Simulation summary

elemental silicon (Si), Ge-vacancy complex, charge -1, spin 3/2, about C3v symmetry, nucleus: Si with 4 Si at 2.36 to 2.37 Å, 3.94 Å from the atom with the most spin, mean of 6 alike; r2SCAN on HSE06 geometries (remark: the ground state is unsure; the isotropic part lacks core polarization); Si-29 contact hyperfine constant: -9.45 MHz; ²⁹Si anisotropic hyperfine parameter b (with A∥ = a + 2b): -1.41 MHz